ωB97M-V//ωB97X-D3(BJ) predicts that the gas-phase reaction e + HCOF → FCO + H⁺ + 2e (remark: not checked against measurements) has a thermodynamic threshold energy at 0 K of 17.76 eV.

PBE0-D3(BJ)//ωB97X-D3(BJ) predicts that the gas-phase dissociative ionization e⁻ + BBr3(CO) → BBr3 + CO⁺ + 2 e⁻ (remark: not checked against measurements) has a thermodynamic threshold energy at 0 K of 14.24 eV.